Formula	System	Functional	Remark	out-of-plane IR intensity per cell [km/mol]
α-cristobalite SiO2(101) with 4.9 single silanols per nm²	band of the bend of CH bonded to two C and Hf (the 4th highest in wavenumber of 4 such; 4 modes per cell) at the reacting site after the step O-H* + Hf(MeCp)2Me(OMe) → O-Hf(MeCp)2Me* + MeOH, 1.6 nm² cell	DFT-PBEsol	not checked against measurements; the product may have lower forms	31
amorphous InGaZnO4 slab bearing 6.9 OH per square nanometer of surface	band of the antisymmetric C-H stretch of CH2 bonded to C and N (2 modes per cell) at the reacting site before the step O-SiH2(NEt2)* + H2O → O-SiH2(OH)* + HNEt2 (earlier: SiH2(NEt2)2 binds at O-H and loses NEt2 as HNEt2), simulation cell of 1.2 nm²	r2SCAN+rVV10	not checked against measurements; one small patch, and a learned potential made the glass	1.7
Al2O3(0001) (α phase, bare surface)	band of the antisymmetric C-H stretch of CH3 bonded to Si (mixed with the antisymmetric C-H stretch of CH3 bonded to N; 4 modes per cell) at the reacting site after the step SiMe2(NMe2)2 → SiMe2(NMe2)* + NMe2*, simulation cell of 1.4 nm²	DFT-PBEsol	not checked against measurements; other bonds also changed, which the equation doesn't show; the product may have lower forms	6.7
β-Si3N4(0001) surface terminated with 6.0 NH2 and 6.0 NH per nm²	band of the rock of NH2 bonded to Si (the 2nd highest in wavenumber of 3 such; one mode per cell) at the reacting site after the step N-H* + Hf(NMe2)4 → N-Hf(NMe2)3* + HNMe2, simulation cell of 1.5 nm²	rev-vdW-DF2	not checked against measurements; the product may have lower forms	88
bare Mo(110)	band of the C-H stretch of CH3 bonded to three Mo (one mode per cell) at the reacting site after the step OMe* → O* + CH3* (earlier: OMe is adsorbed alone), 1.1 nm² cell	r2SCAN+rVV10	not checked against measurements; the product may have lower forms	0.0
(2×1) Si(001) with H termination everywhere else	band of the Si-H stretch of SiH bonded to three Si (one mode per cell) beside the reacting site before the step H2O(g) → OH* + H* (at the two atoms of one dimer (bare Si and bare Ge)), simulation cell of 2.4 nm²	DFT-PBEsol	not checked against measurements	14
hydroxylated m-HfO2(-111) (2.3 terminal OH and 2.3 μ-OH per nm²)	band of the antisymmetric C-H stretch of CH2 bonded to Al and C (mixed with the antisymmetric C-H stretch of CH3 bonded to C; one mode per cell) at the reacting site after the step O-H* + AlEt3 → O-AlEt2* + C2H6, simulation cell of 1.3 nm²	r2SCAN+rVV10	not checked against measurements; the product may have lower forms	0.3
bare Ru(0001)	band of the rock of CH3 bonded to Ru and Si (the 2nd highest in wavenumber of 3 such; one mode per cell) at the reacting site before the step Cl* + SiMe3* → SiMe3Cl (earlier: SiMe3Cl dissociates at its bond to Cl), 1.0 nm² cell	rev-vdW-DF2	not checked against measurements	0.2
Ge(111), with one H on each top Ge atom	band of the antisymmetric Si-C stretch of CH3 bonded to Si (mixed with the rock of CH3 bonded to Si; 2 modes per cell) at the reacting site after the step Ge-H* + SiMe3(NMe2) → Ge-SiMe3* + HNMe2, 1.2 nm² cell	rev-vdW-DF2	not checked against measurements; the product may have lower forms	0.0